Calculated properties

When the (110) face of Al-Mn-Cu compound Al2MnCu (space group P4/mmm) (7.9 Å film) is calculated with PET-OMat-S (machine-learned potential), the E_surf is 1.50 J m-2. We ran PET-OMAD-S (machine-learned potential) on Al8Sb7As (space group Fmm2) and found that its vt (polycrystal) is 2.659 km s⁻¹ and its Debye temperature ΘD from the average sound velocity is 289.0 K. When rock salt NbN is calculated with DFT (PBEsol), the DOS within ~0.4 eV of EF is 0.458 states/eV per atom. We ran r2SCAN meta-GGA on a P_S center (site 3 of 4) in Pb5Sn2S4Se3 (space group Imm2) (25% P) and found that its lattice parameter a is 4.171 Å, its cell length b is 5.980 Å, its c-axis length is 30.27 Å, its average distance from the dopant site to its 6 nearest neighbors is 2.904 Å and its relative change in mean atomic volume is -1.849 %. When the (11-20) surface of TaPbS2 (space group P63/mmc) (6.6 Å film) is calculated with r2SCAN+rVV10 (remark: doubtful: it includes the strain energy of another functional's geometry), the E_surf is 1.29 J m-2. When TiSi (titanium silicide) (space group Cmmm) is calculated with DFT (PBEsol), the DOS within ~0.4 eV of EF is 0.595 states/eV per atom. When a neutral As vacancy (site 3 of 3) in a sheet of Si2AsP (36-atom cell) is calculated with DFT (PBE) (remark: doubtful), the E_vac − E_CBM is 4.87 eV. We ran r2SCAN meta-GGA on the (001) face of MgC2 (magnesium carbide) (space group I4/mmm) (16.9 Å film) and found that its mean nearest-neighbor separation is 1.565 Å, its film thickness t from the outermost nuclear positions is 15.33 Å and its separation of the closest pair of atoms is 1.252 Å. When a 2D sheet of WSeTe (space group R3m) (1 layer) is calculated with PBE+rVV10L (remark: doubtful), the ionization potential (IP) is 4.62 eV. We ran PBE+D3 on Li4ZnCdCl8 (lithium zinc cadmium chloride) (space group F-43m) and found that its vt (polycrystal) is 2.047 km s⁻¹ and its Debye temperature ΘD from the average sound velocity is 249.7 K. When GeSb2S2Te2 (space group R3m) is calculated with PET-OMat-S (machine-learned potential) (remark: doubtful: it includes the strain energy of another functional's geometry), the formation enthalpy is -0.15 eV/atom. When the (11-20) surface of InAlSb2 (space group R3m) (6.7 Å film) is calculated with PET-OMat-S (machine-learned potential), the E_surf is 0.43 J m-2.